Calculated properties

At the DFT-r2SCAN level, cubic LiCuAl<sub>2</sub> (space group Fm-3m, #225) shows a share of sunlight that a flat surface absorbs of 35 %, a plasmonic quality −ε1/ε2 at 300 nm of 1.32, a reflectance at 300 nm of 70 %, a transmittance of daylight through a film 10 nm thick of 10 %, a contrast of the reflectance between polarisations at 300 nm of 0 points and a ratio of the second-greatest to the greatest of the three principal plasma energies of 1.
According to DFT-r2SCAN, orthorhombic KBr<sub>3</sub> (space group Pnma, #62) has a formation energy of -1.04 eV per atom.
At the r2SCAN+D4 level, monoclinic BiI<sub>2</sub>Cl (space group C2/m, #12) shows a density-of-states mass of the electrons of 1.41 mₑ, an electrons' least distance to the next band, among the states near their edge of 0.46 eV, an electron mass in the lightest direction of 0.15 mₑ, an electron mass in the heaviest direction of 5.17 mₑ, an electrons' distance to the next band at their edge of 1.17 eV and a density-of-states mass of the holes of 4.47 mₑ.
At the DFT-r2SCAN level, tetragonal AlGe<sub>3</sub>Si<sub>6</sub> (space group I-4m2, #119) shows a formation energy of 0.05 eV per atom.